r2SCAN+rVV10 run on isolated slab with 2 metal-atom layers built from bulk ferroelectric Pca21 HfO2 in the (001) orientation, polar c axis, in-plane lattice parameters relaxed, as-cut surface areas, clean surfaces, faces labeled by the as-cut polarization (remark: not checked against measurements; the film left that phase as it relaxed, and what it became depends on the search) finished: avg. O bond length (O CN = 2, positive polar face) = 1.95 Å, mean QTAIM charge of O with 2 nearest-neighbour cations at the polarisation's positive face = -1.22 e, avg. O bond length (O CN = 4, positive polar face) = 2.21 Å, mean QTAIM charge of O with 4 nearest-neighbour cations at the polarisation's positive face = -1.37 e
r2SCAN+rVV10 run on a free-standing (-101) film of 8 cation layers cut from monoclinic (P21/c) Hf0.5Zr0.5O2, Hf and Zr in alternate planes, at +3% biaxial strain, bare (remark: not checked against measurements) finished: avg. bond length of surface O (CN = 2) = 2.02 Å, mean net Bader charge of surface O coordinated to 2 metal atoms = -1.30 e, avg. bond length of surface O (CN = 3) = 2.12 Å, mean net Bader charge of surface O coordinated to 3 metal atoms = -1.31 e
r2SCAN+rVV10 run on isolated slab with 3 metal-atom layers built from bulk ferroelectric Pca21 ZrO2 in the (110) orientation, bulk P ∥ c, clean slab (remark: not checked against measurements; the film left that phase as it relaxed, and what it became depends on the search) finished: avg. bond length of surface O (CN = 2) = 2.00 Å, mean net Bader charge of surface O coordinated to 2 metal atoms = -1.24 e, avg. bond length of surface O (CN = 3) = 2.14 Å, mean net Bader charge of surface O coordinated to 3 metal atoms = -1.33 e